Simulation summary

trigonal HfSSe (P3m1), biaxial ε∥ = +3%, (0001) plane
functional: r2SCAN+D3(BJ)-ATM
strain energy per atom: 20.25 meV atom⁻¹
mean in-plane stress σ∥ (positive = tensile): 4.305 GPa